Q: What does DD-r2SCAN give for interstitial Ta in monoclinic HfO2 (space group P21/c) (net spin 0 μB at charge +5 and 1 μB at charge +4) (remark: the same atoms are lower as another defect; an unsure charge correction; such barriers missed their lab check, and real ones can be far lower)?
A: The activation barrier for capture of an electron at charge +5, Marcus model is 2.30 eV.

Task: estimate the optB88-vdW//r2SCAN+rVV10 result for the reaction N-H* + HfCpCl3 → N-Hf(C5H5)Cl2* + HCl (HfCpCl3 = trichloro(cyclopentadienyl)hafnium) at a full inhibitor layer of acetylacetone (enol) (bound by Hacac + NH2* → C5H7O2* + NH3; 3.4 per nm²) on a-Si3N4 with an areal density of 4.3 per nm² for NH2 and 4.3 per nm² for NH (1.16 nm² cell) (remark: not checked against measurements; from a constrained structure, not a true saddle; its edge-sharing tetrahedra may be unusually reactive; one patch of a glass that a learned potential made; the slab has a lower form).
Answer: TS energy relative to separated reactants 4.87 eV, activation barrier relative to the adsorbed state 6.10 eV and ΔETS, inhibited minus uninhibited surface, each at its best site 5.53 eV

Q: What does ωB97M-V/SMD//B3LYP-D4 with 12 explicit outer waters give for the aqueous equilibrium [Ce(H2O)9]⁴⁺ + Cl⁻ ⇌ [CeCl(H2O)7]³⁺ + 2 H2O (remark: this method missed its lab check; the method's mean absolute error on like measurements is 1.8 log units)?
A: The log10 of the association constant at 25 °C is -1.1 and the ΔrG⦵(25 °C) is 6.1 kJ mol⁻¹.

Q: What does a collision-limit estimate on ωB97M-V//PBE0-D3(BJ) give for the gas-phase reaction Hf(NCO)(NMe2)3 → Hf(NMe2)3 + NCO (remark: not checked against measurements)?
A: The log10 of an upper bound on the high-pressure rate constant in s⁻¹ at 200 °C is -42.2, the log10 of an upper bound on the high-pressure rate constant in s⁻¹ at 300 °C is -31.5 and the log10 of an upper bound on the high-pressure rate constant in s⁻¹ at 400 °C is -24.0.

Task: estimate the r2SCAN with HSE06 band edges result for C_i in trigonal YOF (in the growth that favours it most, with chemical potentials relative to the elements of 0 eV for C) (remark: a lower state may be missing; an unsure finite-size correction; not checked against measurements).
Answer: defect formation energy of the +4 charge state for EF at the valence band edge -5.75 eV and defect formation energy of the +3 charge state for EF at the valence band edge -3.05 eV

Q: What does rev-vdW-DF2 give for an adlayer of TiCp on Al-terminated γ-TiAl(110) (1.83 nm² cell)?
A: The φ (coverage 2.7 nm⁻²) is 3.92 eV and the mean atoms-in-molecules (Bader) net charge per adsorbate at 2.7 per square nanometre is 0.38 e.

Q: What does r²SCAN give for S_i in cubic Ir (space group #225) (most stable site, S next to 6 Ir)?
A: The net Bader charge of sulfur is -0.19 e and the Bader atomic volume of sulfur is 9.4 Å^3.

Task: estimate the PBEsol on rescaled r2SCAN geometries result for H_i in cubic Mo3Al (space group #223) (under 1 bar of H2, if no compound forms) (remark: not checked against measurements).
Answer: log10 of the equilibrium concentration of dissolved H in atoms per host atom at 100 °C -7.7, log10 of the equilibrium concentration of dissolved H in atoms per host atom at 400 °C -5.7 and log10 of the equilibrium concentration of dissolved H in atoms per host atom at 800 °C -4.7

Q: What does r2SCAN on r2SCAN+rVV10 geometries give for the reaction Si-CH3 + NH3 → Si-NH2 + CH4 of one molecule with one Si-CH3 bond in a-SiCN:H (39 at.% H, Si36N22C28H54) (at one 1.87 Å bond picked as typical, with the attacked Si bonded to 2 N and 2 C, and the leaving C to 3 H and 1 Si at angles of 107°, 111° and 115° to the bond) (remark: not checked against measurements; the glass is a bond-switching model; other bonds change too)?
A: The E(pre-reaction complex) − E(empty glass) − E(free molecule) is 1.13 eV.

Q: What does B2GP-PLYP-D3(BJ)//ωB97X-D3(BJ) give for the gas-phase dissociative ionization e⁻ + BH(NEt2) → BH + NEt2⁺ (rearranged) + 2 e⁻ (remark: not checked against measurements)?
A: The thermochemical threshold at 0 K is 9.77 eV.

Task: estimate the r2SCAN-D4//ωB97X-D3(BJ) result for the reactant complex of the gas-phase ligand exchange RuCl4 + SiH3N(CH3)2 → Ru(N(CH3)2)Cl3 + SiH3Cl (singlet) (remark: not checked against measurements; a ground state's spin is unsure).
Answer: enthalpy relative to the separated reactants at 298 K -79.5 kJ mol⁻¹

Task: estimate the optB88-vdW//rev-vdW-DF2 result for the dissociation of adsorbed CH3OH into adsorbed CH2OH and H on Mo(110) with 1.7 preadsorbed ethylbenzene molecules per nm² (1.75 nm² cell, PhEt: ethylbenzene) (remark: the same calculation in rev-vdW-DF2 missed its lab check on clean surfaces' barriers; the search may have missed a lower arrangement of the layer; any barrier to entering the layer is left out).
Answer: TS energy vs. gas-phase reactant 0.04 eV

Q: What does ωB97X-D3(BJ) give for gaseous PdBr (name: palladium monobromide)?
A: The Pd Hirshfeld charge is 0.46 e, the Br Hirshfeld charge is -0.46 e, the Hirshfeld spin density on Pd is 0.85 and the Hirshfeld spin density on Br is 0.15.

Task: estimate the r2SCAN on r2SCAN+rVV10 geometries result for a C atom (bonded to 2 H, N and C; one of 2 alike) of gaseous (diethylamino)silane (SiH3(NEt2)) (isolated molecule).
Answer: Bader atomic charge q(C) in the electronic ground state 0.42 e and C Bader charge (core-hole state, incl. hole charge) -0.73 e

Task: estimate the r²SCAN result for cubic W (space group #229) (in biaxial tension in (110), equal strains in the plane, free along its normal) (remark: past the first instability in r2SCAN).
Answer: through-thickness strain at 10% equibiaxial strain -8.9 %, through-thickness strain at 12% equibiaxial strain -11.3 % and through-thickness strain at 14% equibiaxial strain -14.1 %

Task: estimate the r²SCAN result for Mn at the Σ13 (431)[-111] symmetric tilt grain boundary in fcc Cu (one solute atom per 0.98 nm²) (remark: only its sign was checked against measurements).
Answer: Δ(2γ_int) per solute atom in the Rice-Wang model, solute in the as-cleaved position (negative = embrittling) 0.24 eV and change in work of separation per unit area (solute left in its as-cleaved position) 0.04 J/m²

Task: estimate the harmonic transition-state theory on r2SCAN+rVV10//rev-vdW-DF2 result for EtCp* + O* → cyclo[C(CHCH3)CHCHCHCH]* + OH* on Ru(0001) (remark: the same calculation in rev-vdW-DF2 missed its lab check on barriers).
Answer: log₁₀(k1/s⁻¹), forward step, per site with θ = 1 for each adsorbed reactant, T = 200 °C -0.7, log₁₀(k1/s⁻¹), forward step, per site with θ = 1 for each adsorbed reactant, T = 300 °C 1.7, log₁₀(k1/s⁻¹), forward step, per site with θ = 1 for each adsorbed reactant, T = 400 °C 3.4 and log10 of the backward rate constant in site⁻¹ s⁻¹ at 300 °C and unit coverages 2.6

Task: estimate the r2SCAN-D4//PBE0-D3(BJ) result for the gas-phase reaction TiCl3(NHEt) → TiHCl3 + HN=CHMe (remark: not checked against measurements; the saddle lies below the separated products).
Answer: HTS − H_reactants at 298 K, single step 185.1 kJ mol⁻¹

Q: What does PBEsol ΔSCF on HSE06 geometries give for an O atom (bonded to 2 Si at 1.67 to 1.70 Å with an angle of 151°; 1.4 Å from the defect's centre; 0.1 Å into the Si from the interface) at a Si vacancy (charge 0; 0.6 Å into the Si from the interface) in a stack of Si4O5N2 on Si(001) (remark: atoms' shifts narrowly missed their lab check; one small model of the interface; atoms move off their sites)?
A: The change in the same atom's O 1s binding energy on introducing the defect is -0.14 eV, the initial-state term of ΔEB(O 1s) relative to the same atom in the defect-free model is 0.43 eV and the screening part of the defect-induced O 1s core-level shift (same atom, with vs. without the defect) is -0.57 eV.

Task: estimate the LC-ωPBE-D3(BJ)/SMD//B3LYP-D4 with no outer waters result for the aqueous conversion of [RuOF5]⁻ (octahedral, singlet) to [RuOF5]⁻ (octahedral, triplet) (remark: not checked against measurements; a closed shell was kept, though an open one is lower).
Answer: standard-state Gibbs free energy change (25 °C) -3.9 kJ mol⁻¹

Task: estimate the ωB97M-V//ωB97X-D3(BJ) result for vapor-phase In(NCO)3 splitting into neutral In(NCO)2 and NCO fragments (remark: not checked against measurements).
Answer: ΔE_diss(0 K) 3.54 eV

Task: estimate the ωB97X-D3(BJ) result for the homogeneous gas reaction in which RuCl4 oxidatively adds NH3 to afford RuH(NH2)Cl4 (remark: spin-contaminated; a species has a lower, rearranged form; a species is a high-lying triplet, not what would really form).
Answer: interatomic distance of the former N–H bond in the product 3.43 Å, Mayer bond order of the broken N-H bond in the product 0.04, d(Ru–N) of the new bond in the product 2.03 Å, Ru-N Mayer BO (bond formed, product) 0.79, d(Ru–H) of the new bond in the product 1.56 Å and Ru-H Mayer BO (bond formed, product) 0.84

Q: What does r2SCAN-D4/SMD//B3LYP-D4 give for the aqueous-phase reaction of HF2⁻ with GeF3-GeH3 (Ge cluster model) that breaks the Ge-Ge bond (3 further explicit waters, etchant at 1 mol/L, associative path) (remark: this method missed its lab check; no saddle was found, so a constrained structure stands in for it)?
A: The free energy of the Ge–F bond-forming transition state TS1 relative to the isolated reactants at 25 °C is 30.2 kJ mol⁻¹.

Q: What does LAK on r2SCAN geometries give for an In atom (bonded to 6 O; 3.74 Å from the defect) at an O vacancy holding two H (charge 0; as two H on metals; the missing O was bonded to 1 In and 2 Ga; nearest metals Ga at 1.9 Å, Ga at 2.0 Å, In at 2.2 Å, In at 3.2 Å and Ga at 3.2 Å) in indium gallium oxide (amorphous, 1 In per 1 Ga) (remark: such values missed their lab check, which had only other elements; a learned potential made the glass)?
A: The nuclear quadrupole interaction constant C_Q(¹¹⁵In) is -163 MHz.